Relaxed structures from a DFT study of the reaction MoO2Br2* → MoOBr2* + O* on Si-terminated tetragonal MoSi2(112) precovered with 5.6 I per nm²

They can include metastable forms and reference structures, such as a clean host or a free molecule. Learned potentials proposed many of the starting structures, and made any amorphous part.

A slab (I7Mo24Si60), relaxed in rev-vdW-DF2 with the first 48 atoms held:
91
Lattice="12.8556 0 0 -3.222 9.6417 0 0 0 25" pbc="T T F"
Si 3.178 3.18 6
Si 9.606 3.18 6
Si -0.039 6.394 6
Si 6.389 6.394 6
Si 3.172 9.608 6
Si 9.6 9.608 6
Si 5.609 2.397 6.673
Si 12.036 2.397 6.673
Si 2.392 5.611 6.673
Si 8.82 5.611 6.673
Si -0.825 8.825 6.673
Si 5.603 8.825 6.673
Mo 1.581 1.583 7.321
Mo 8.009 1.583 7.321
Mo 4.793 4.797 7.321
Mo 11.22 4.797 7.321
Mo 1.576 8.011 7.321
Mo 8.004 8.011 7.321
Si 3.982 0.769 7.968
Si 10.41 0.769 7.968
Si 0.765 3.983 7.968
Si 7.193 3.983 7.968
Si 3.977 7.197 7.968
Si 10.404 7.197 7.968
Si 3.196 3.199 8.641
Si 9.624 3.199 8.641
Si -0.02 6.413 8.641
Si 6.407 6.413 8.641
Si 3.191 9.627 8.641
Si 9.619 9.627 8.641
Mo 5.597 2.385 9.289
Mo 12.024 2.385 9.289
Mo 2.38 5.599 9.289
Mo 8.808 5.599 9.289
Mo -0.836 8.813 9.289
Mo 5.591 8.813 9.289
Si 1.57 1.571 9.937
Si 7.997 1.571 9.937
Si 4.781 4.785 9.937
Si 11.209 4.785 9.937
Si 1.564 7.999 9.937
Si 7.992 7.999 9.937
Si 4 0.787 10.609
Si 10.428 0.787 10.609
Si 0.784 4.001 10.609
Si 7.212 4.001 10.609
Si 3.995 7.215 10.609
Si 10.423 7.215 10.609
Mo -0.022 6.407 11.237
Mo 9.611 9.615 11.246
Mo 3.201 3.178 11.254
Mo 9.637 3.195 11.268
Mo 6.39 6.42 11.255
Mo 3.173 9.605 11.255
Si 5.617 2.39 11.858
Si 12.053 2.399 11.874
Si 2.359 5.614 11.892
Si 8.832 5.601 11.861
Si -0.873 8.865 11.854
Si 5.587 8.851 11.884
Si -1.589 4.81 12.627
Si 1.688 7.942 12.648
Si 8.068 7.988 12.619
Si 4.8 4.785 12.702
Si 1.554 1.554 12.756
Si 8.053 1.592 12.81
Mo 7.225 4.022 13.099
Mo 10.421 7.193 13.15
Mo 4.033 0.816 13.24
Mo 10.475 0.814 13.151
Mo 0.809 3.99 13.158
Mo 4.04 7.212 13.257
Si 6.399 0.047 13.791
Si 3.226 3.112 13.795
Si 9.663 3.192 13.875
Si 6.414 6.265 13.854
Si 9.62 9.5 13.88
Si -0.25 8.151 14.049
Si 6.166 8.577 14.304
Si -0.538 2.212 14.483
Si 5.906 2.399 14.466
Si 2.716 5.314 14.48
Si 8.899 5.569 14.467
Si -0.321 5.853 14.484
I 3.246 0.183 15.987
I 3.934 8.309 16.014
I -0.833 5.826 16.941
I 8.194 6.037 16.875
I -0.565 1.823 16.973
I 6.186 2.411 16.952
I 2.955 4.879 16.954
